First-principles data

Task: estimate the r²SCAN result for the oxygen vacancy near the interface between nitrided SiO2 and the polar faces of 4H-SiC (0.9 Å into the amorphous SiO2 from interface 1, the Si face, (0001), of 4H-SiC against nitrided SiO2) (remark: one site in one model; a metastable level in HSE06; the same calculation in HSE06 missed its lab check).
Answer: (+2/+1) charge transition level above the VBM of 4H-SiC 0.01 eV